Simulation summary

## SiH₄/Mo₃Si(110) (Si termination, CO precoverage 3.0 nm⁻²), 1.35 nm² of surface per periodic cell
RPBE//rev-vdW-DF2 results
remark: the same calculation in rev-vdW-DF2 missed its lab check on clean surfaces
adsorption energy (negative values indicate binding): -0.82 eV
coverage-induced change in adsorption energy from the clean surface (positive if weaker): 0.02 eV

## IrH(PF3)4 adsorbed on Ir(111) precovered with 1.9 PF3 per nm², 1.61 nm² cell
rev-vdW-DF2 results
remark: this method missed its lab check on clean surfaces; an adsorbed state may be short-lived; only a state on top of the layer, and a chemisorbed one may have been missed
adsorption energy (negative values indicate binding): -0.77 eV

## Ru(CH2CHCHCH2)(PhEt) adsorbed on Ru(0001) precovered with 7.5 CO per nm², 1.59 nm² cell, PhEt: ethylbenzene
r2SCAN+rVV10//rev-vdW-DF2 results
remark: the same calculation in rev-vdW-DF2 missed its lab check on clean surfaces; an adsorbate's ring lies on the surface, and has nearly left its metal; an adsorbed state may be short-lived
adsorption energy (negative values indicate binding): -2.68 eV

## NH₃ on the Rh(111) surface at a hexafluoroacetylacetonate precoverage of 1.3 nm⁻², 1.57 nm² cell, hfac: hexafluoroacetylacetonate
r2SCAN+rVV10//rev-vdW-DF2 results
remark: the same calculation in rev-vdW-DF2 missed its lab check on clean surfaces; the slab's lower magnetic state isn't used
adsorption energy (negative values indicate binding): -1.80 eV

## Ni(acac)2 adsorbed on Al/Ni-terminated NiAl(110) precovered with 1.8 CH3CH(CH2)CH3 per nm², 1.64 nm² cell, acac: acetylacetonate
RPBE//rev-vdW-DF2 results
remark: the same calculation in rev-vdW-DF2 missed its lab check on clean surfaces
adsorption energy (negative values indicate binding): 0.43 eV
coverage-induced change in adsorption energy from the clean surface (positive if weaker): 0.37 eV

## Pt(MeCp)Me3 adsorbed on bare rutile TiO2(110), undissociated, 0.87 molecules/nm²
r2SCAN+rVV10 results
remark: not checked against measurements; depends on the slab's thickness
E_ads (negative for stable adsorption): -1.18 eV

## HCOOH adsorbed on ethylbenzene-precovered Mo(321) (1.2 PhEt/nm²), 1.67 nm² cell, PhEt: ethylbenzene
rev-vdW-DF2 results
remark: this method missed its lab check on clean surfaces
adsorption energy (negative values indicate binding): -1.83 eV